DFT results

Within r2SCAN+U, Fe$_3$Cr$_2$Ti(PO$_4$)$_6$ (P1) is found to have a hole effective mass at 5 degrees from the crystallographic c direction of 6.3 m₀. Within r2SCAN+rVV10, Cs4RhO4 (I4/m) is found to have an in-plane (ab) hole effective mass of 15 m₀. Rb$_5$RuO$_4$F$_2$ (Amm2) was studied in r²SCAN, where its m$_h$* (∥ c) equals 7.1 m₀. Within r²SCAN, K$_2$SiH$_2$F$_4$ (C2/m) is found to have a hole effective mass along a* of 3.2 m₀, a m$_h$* (∥ c) of 5.9 m₀ and a b-axis hole effective mass of 15 m₀. Within r2SCAN+U, CaLa2FeO6 (C2/m) is found to have a hole effective mass at 5 degrees from the direction perpendicular to the bc plane of 0.96 m₀, a hole effective mass at 5 degrees from the crystallographic c direction of 9.7 m₀ and a b-axis hole effective mass of 10 m₀. CaGa$_2$Te$_4$ (I-4) was studied in r2SCAN+rVV10, where its in-plane (ab) hole effective mass equals 1.9 m₀ and its m$_h$* (∥ c) equals 1.7 m₀. BaAgHgF$_6$ (P1) was studied in r²SCAN, where its hole effective mass along a direction 4° from [111] equals 17 m₀ and its hole effective mass along a direction 13° from [11−1] equals 42 m₀. Within r2SCAN+rVV10, ordered Ba$_{0.5}$Sr$_{2.5}$As$_2$ (C2/m) is found to have a m$_h$* (∥ c) of 0.16 m₀ and a b-axis hole effective mass of 0.82 m₀. Li$_2$PbTcCl$_8$ (P-1) was studied in r2SCAN+rVV10, where its m$_h$* (∥ c) equals 1.0 m₀, its hole effective mass at 3 degrees from the direction perpendicular to the bc plane equals 5.1 m₀ and its hole effective mass m$_h$* at 13° from the b* axis equals 9.2 m₀. Within r2SCAN+rVV10, Ag$_{14}$Mg$_2$Te$_9$ (P-1) is found to have a hole effective mass m$_h$* at 15° from the b* axis of 0.27 m₀, a m$_h$ at 20° to [100] of 0.39 m₀ and a hole effective mass at 20 degrees from the crystallographic c direction of 1.2 m₀. Cs2Cu2PdBr6 (C2/m) was studied in r2SCAN+rVV10, where its b-axis hole effective mass equals 2.5 m₀, its m$_h$ at 8° to [100] equals 4.7 m₀ and its m$_h$* (8° from c*) equals 28 m₀. Within r2SCAN+rVV10, Tl$_3$Sm$_3$NpS$_8$ (R-3m) is found to have an in-plane (ab) hole effective mass of 0.65 m₀ and a m$_h$* (∥ c) of 0.25 m₀. YbCd4O(BO3)3 (Cm) was studied in r²SCAN, where its effective hole mass along the ab-plane normal equals 3.1 m₀, its b-axis hole effective mass equals 7.2 m₀ and its m*$_h$,a equals 13 m₀. Within r²SCAN, Ba$_4$GaSbO$_8$ (Cmmm) is found to have a m*$_h$,a of 2.4 m₀, a m$_h$* (∥ c) of 2.6 m₀ and a b-axis hole effective mass of 3.5 m₀. Within r²SCAN, ErPS$_4$ (I4$_1$/acd) is found to have an in-plane (ab) hole effective mass of 2.0 m₀ and a m$_h$* (∥ c) of 0.96 m₀. Within r2SCAN+rVV10, KTlAl$_2$Cl$_8$ (R-3) is found to have an in-plane (ab) hole effective mass of 10 m₀ and a m$_h$* (∥ c) of 5.1 m₀. Within r2SCAN+U, CoSn3(PO4)4 (Pm) is found to have a b-axis hole effective mass of 0.75 m₀ and a m$_h$ at 3° to [100] of 5.5 m₀. Within r2SCAN+rVV10, ZrTe6Cl6 (Pbcm) is found to have a m$_h$* (∥ c) of 0.91 m₀, a m*$_h$,a of 4.9 m₀ and a b-axis hole effective mass of 20 m₀. Within r2SCAN+rVV10, Ca$_5$Bi$_3$H (P6$_3$/mcm) is found to have an in-plane (ab) hole effective mass of 0.18 m₀ and a m$_h$* (∥ c) of 0.10 m₀. Within r2SCAN+rVV10, KLiSnS$_2$ (C2/m) is found to have a m$_h$ at 3° to [100] of 2.5 m₀, a b-axis hole effective mass of 3.6 m₀ and a m$_h$* (3° from c*) of 7.2 m₀. Li$_2$UO$_3$ (Cmmm) was studied in r2SCAN+U, where its m$_h$* (∥ c) equals 7.5 m₀. Within r2SCAN+rVV10, Sr6SeS5 (C2/m) is found to have a b-axis hole effective mass of 0.91 m₀, a hole effective mass at 13 degrees from the direction perpendicular to the bc plane of 0.93 m₀ and a hole effective mass at 13 degrees from the crystallographic c direction of 0.94 m₀. Within r2SCAN+U, CrV$_2$MoO$_6$ (R3) is found to have an in-plane (ab) hole effective mass of 4.9 m₀ and a m$_h$* (∥ c) of 4.1 m₀. CoInTiTe$_3$ (P2$_1$/m) was studied in r2SCAN+rVV10, where its hole effective mass at 3 degrees from the direction perpendicular to the bc plane equals 0.44 m₀, its b-axis hole effective mass equals 0.61 m₀ and its hole effective mass at 3 degrees from the crystallographic c direction equals 1.2 m₀.